At the r²SCAN+D3(BJ) level, K2NaLiSSe (space group Pmm2) (-1% biaxial strain in the (100) plane) (remark: without LO-TO splitting) shows a highest zone-center phonon of 315 cm-1.
At the PBEsol level, SrNi₂Cd (space group R3̄m) (remark: without LO-TO splitting) shows a highest zone-center phonon of 244 cm-1.
At the PET-OMAD-S (machine-learned potential) level, half-Heusler ScPtBi (remark: without LO-TO splitting) shows a highest zone-center phonon of 203 cm-1.
According to SevenNet-0+D3(BJ) (machine-learned potential), CsZnSb (space group P6₃/mmc) (remark: without LO-TO splitting) has a highest zone-center phonon of 163 cm-1.
At the PET-MAD-S 1.6 (machine-learned potential) level, ScIrRh₆ (space group Fm3̄m) (remark: without LO-TO splitting) shows a highest zone-center phonon of 261 cm-1.
At the HSE06+D3 level, 3R-InSe (-3% uniaxial strain along [1-100], other dimensions held) (remark: without LO-TO splitting) shows a highest zone-center phonon of 236 cm-1. As measured, unstrained InSe (γ (3R), R3m) has a highest zone-centre phonon of 225 cm⁻¹ (single crystal, A1 nonpolar mode, Raman scattering).
At the r2SCAN level, Ti₂ZrN₃ (space group I4/mmm) (remark: without LO-TO splitting) shows a highest zone-center phonon of 602 cm-1.
According to PBEsol, MgZn₂Se₂Te (space group Cmc2₁) (remark: without LO-TO splitting) has a highest zone-center phonon of 288 cm-1.
At the PBEsol level, Rb₂AuH₅ (space group I4mm) (remark: without LO-TO splitting) shows a highest zone-center phonon of 2035 cm-1.
According to PBEsol, FeB-type HfSi (+1.5% biaxial strain in the (100) plane) (remark: without LO-TO splitting) has a highest zone-center phonon of 394 cm-1.
According to r2SCAN, PtGe₂ (space group Pnnm) (-2% biaxial strain in the (001) plane) (remark: without LO-TO splitting) has a highest zone-center phonon of 254 cm-1.
At the PBEsol level, Ca4As2ClI (space group R-3m) (remark: without LO-TO splitting) shows a highest zone-center phonon of 237 cm-1.
At the PET-MAD-S 1.6 (machine-learned potential) level, GaAuBi₂ (space group R3m) (at 1.5 GPa) (remark: without LO-TO splitting) shows a highest zone-center phonon of 184 cm-1.
According to HSE06, D022 VAl₃ (+2.25% shear strain between [100] and [001]) (remark: without LO-TO splitting) has a highest zone-center phonon of 400 cm-1.
According to HSE06+D3, TeF₆ (space group Im3̄m) (at 8 GPa) (remark: without LO-TO splitting) has a highest zone-center phonon of 782 cm-1.
According to HSE06, Mg₃Zn₃S₂Se₄ (space group Cm) (+2% uniaxial strain along [010]) (remark: without LO-TO splitting) has a highest zone-center phonon of 341 cm-1.